revPBE run on InLi₃ (space group Fm3̄m) finished: elastic stiffness constant C44 = 28.22 GPa, ν_VRH = 0.237, polycrystalline P-wave velocity = 3.852 km s⁻¹, transverse acoustic velocity vT in polycrystalline form = 2.261 km s⁻¹, ΘD (elastic) = 278.6 K
MACE-MPA-0 (machine-learned potential) run on SnSi5C6 (space group P3m1) finished: elastic stiffness constant C44 = 105.7 GPa
MACE-MPA-0+D3(BJ) (machine-learned potential) run on wurtzite LiCl finished: elastic stiffness constant C44 = 7.75 GPa
PET-OMAD-S (machine-learned potential) run on MgSnN2 (space group R3m) finished: elastic stiffness constant C44 = 45.39 GPa
MACE-MPA-0 (machine-learned potential) run on CaLi₄N₂ (space group I4₁/amd) finished: elastic stiffness constant C44 = 27.14 GPa, ν_VRH = 0.255, polycrystalline P-wave velocity = 7.809 km s⁻¹, transverse acoustic velocity vT in polycrystalline form = 4.478 km s⁻¹, ΘD (elastic) = 632.7 K
PET-OMat-S (machine-learned potential) run on rhombohedral Bi (space group R-3m) finished: elastic stiffness constant C44 = 6.71 GPa, highest Gamma-point phonon wavenumber of the calculated cell = 93.16 cm^-1; vs observed: C44 = 11.23 GPa (single crystal, 295 K)
PET-OMat-S (machine-learned potential) run on Co₆HfGe₃Si₃ (space group P6̄m2) finished: elastic stiffness constant C44 = 92.82 GPa, ν_VRH = 0.254, polycrystalline P-wave velocity = 6.246 km s⁻¹, transverse acoustic velocity vT in polycrystalline form = 3.589 km s⁻¹, ΘD (elastic) = 510.6 K
PET-MAD-S 1.6 (machine-learned potential) run on ordered GaP₀.₆As₀.₄ (space group R3m) finished: elastic stiffness constant C44 = 40.58 GPa, ν_VRH = 0.238, theoretical Vickers hardness (Hv, empirical model) = 6.874 GPa, polycrystalline P-wave velocity = 5.347 km s⁻¹, transverse acoustic velocity vT in polycrystalline form = 3.136 km s⁻¹, ΘD (elastic) = 373.9 K